Task: estimate the HSE result for a bismuth atom occupying an aluminum lattice site in Al₇BN₈ (space group Cm) (ordered alloy, Wyckoff position 4b, coordinated by 4 N at an average distance of 1.88 Å).
Answer: distance between Bi and its nearest neighbor N in the -1 charge state 2.14 angstrom, Bi dopant offset from the lattice site at q = -1 0.22 angstrom, distance between Bi and its nearest neighbor N in the -2 charge state 2.17 angstrom and Bi dopant offset from the lattice site at q = -2 0.27 angstrom